Computed values

CoMnTaSc (P4mm) | SevenNet-0 (machine-learned potential) (remark: without LO-TO splitting) | highest-frequency Γ mode without LO–TO splitting: 264 cm^-1
ordered In0.8Ga0.2As0.4Sb0.6 (R3m) | MACE-MPA-0 (machine-learned potential) (remark: without LO-TO splitting) | highest-frequency Γ mode without LO–TO splitting: 203 cm^-1
PdNi2 (P-3m1) | EAM (force field) (remark: without LO-TO splitting) | highest-frequency Γ mode without LO–TO splitting: 259 cm^-1
ordered PbS0.4Se0.6 (I4/mmm) | DFT (PBEsol) (remark: without LO-TO splitting) | highest-frequency Γ mode without LO–TO splitting: 191 cm^-1
BiSbSTe2 (R3m) | MACE-MPA-0+D3(BJ) (machine-learned potential) (remark: without LO-TO splitting) | highest-frequency Γ mode without LO–TO splitting: 221 cm^-1
Pb6S5Se (P-3m1) | MACE-MPA-0 (machine-learned potential) (remark: without LO-TO splitting) | highest-frequency Γ mode without LO–TO splitting: 260 cm^-1
MoHfN2 (P-6m2) | PET-OMAD-S (machine-learned potential) (remark: without LO-TO splitting) | highest-frequency Γ mode without LO–TO splitting: 577 cm^-1
Pb3S2Se (P-3m1) | DFT (PBE) (remark: without LO-TO splitting) | highest-frequency Γ mode without LO–TO splitting: 220 cm^-1
ordered W0.5Mo0.5Si2 (Cmmm) | DFT (LDA) (remark: without LO-TO splitting) | highest-frequency Γ mode without LO–TO splitting: 448 cm^-1
NiPdCoFe3 (Amm2) | MACE-MPA-0 (machine-learned potential) (remark: without LO-TO splitting) | highest-frequency Γ mode without LO–TO splitting: 221 cm^-1
SnHgTi2 (Pmmm) | DFT (PBEsol) (remark: without LO-TO splitting) | highest-frequency Γ mode without LO–TO splitting: 240 cm^-1
Bi3SbSe2Te4 (Cm) | PET-OMAD-S+D3(BJ) (machine-learned potential) (remark: without LO-TO splitting) | highest-frequency Γ mode without LO–TO splitting: 162 cm^-1
NiPt3Fe2 (P2/m) | SevenNet-0 (machine-learned potential) (remark: without LO-TO splitting) | highest-frequency Γ mode without LO–TO splitting: 188 cm^-1
TiLuN2 (P4/mmm) | MACE-MPA-0 (machine-learned potential) (remark: without LO-TO splitting) | highest-frequency Γ mode without LO–TO splitting: 563 cm^-1
ordered In0.4Ga0.4Al0.2P (R3m) | DFT (PBEsol) (remark: without LO-TO splitting) | highest-frequency Γ mode without LO–TO splitting: 444 cm^-1
ordered Ga0.5Al0.5P0.5Sb0.5 (P3m1) | DFT (PBEsol) (remark: without LO-TO splitting) | highest-frequency Γ mode without LO–TO splitting: 416 cm^-1
Ga2InAs2Sb (P3m1) | DFT (PBEsol) (remark: without LO-TO splitting) | highest-frequency Γ mode without LO–TO splitting: 252 cm^-1
MoW2Si6 (C222) | MACE-MPA-0+D3(BJ) (machine-learned potential) (remark: without LO-TO splitting) | highest-frequency Γ mode without LO–TO splitting: 453 cm^-1
AlZn2Ni3 (P4/mmm) | MACE-MPA-0 (machine-learned potential) (remark: without LO-TO splitting) | highest-frequency Γ mode without LO–TO splitting: 300 cm^-1
NiCdSe2 (R3m) | DFT (PBE) (remark: without LO-TO splitting) | highest-frequency Γ mode without LO–TO splitting: 214 cm^-1
CuAuSb (Pmm2) | PET-OMat-S (machine-learned potential) (remark: without LO-TO splitting) | highest-frequency Γ mode without LO–TO splitting: 161 cm^-1
Ni2AuIn2 (P3m1) | DFT (PBEsol) (remark: without LO-TO splitting) | highest-frequency Γ mode without LO–TO splitting: 236 cm^-1
In4GaP5 (Imm2) | PET-OMat-S (machine-learned potential) (remark: without LO-TO splitting) | highest-frequency Γ mode without LO–TO splitting: 338 cm^-1
NbScC2 (R-3m) | PET-OMat-S (machine-learned potential) (remark: without LO-TO splitting) | highest-frequency Γ mode without LO–TO splitting: 673 cm^-1
Sn2TiS6 (C2/m) | PET-MAD-S 1.6+D3(BJ) (machine-learned potential) (remark: without LO-TO splitting) | highest-frequency Γ mode without LO–TO splitting: 366 cm^-1
Zr5CN4 (I4/mmm) | SevenNet-l3i5 (machine-learned potential) (remark: without LO-TO splitting) | highest-frequency Γ mode without LO–TO splitting: 518 cm^-1
ordered Mg0.5Zn0.5Cl2 (C2/m) | PET-MAD-S 1.6+D3(BJ) (machine-learned potential) (remark: without LO-TO splitting) | highest-frequency Γ mode without LO–TO splitting: 329 cm^-1
TiSnSe4 (P2/m) | DFT (LDA) (remark: without LO-TO splitting) | highest-frequency Γ mode without LO–TO splitting: 280 cm^-1
ordered Sc2In0.5Ga0.5 (P-6m2) | DFT (PBE) (remark: without LO-TO splitting) | highest-frequency Γ mode without LO–TO splitting: 241 cm^-1
TiTaAl4 (Amm2) | SevenNet-l3i5 (machine-learned potential) (remark: without LO-TO splitting) | highest-frequency Γ mode without LO–TO splitting: 350 cm^-1
ordered Ba0.5Sr0.5HfO3 (I-42m) | MACE-MPA-0 (machine-learned potential) (remark: without LO-TO splitting) | highest-frequency Γ mode without LO–TO splitting: 769 cm^-1
Al3Pt2Nb (Pmc21) | MACE-MPA-0 (machine-learned potential) (remark: doubtful: it relaxed to a cell whose proportions differ from the given one's by over 8%; without LO-TO splitting) | highest-frequency Γ mode without LO–TO splitting: 321 cm^-1